DFT results

r²SCAN run on Ti2Pd5Pt5 (space group C2/m) finished: volume = 15.0 Å³/atom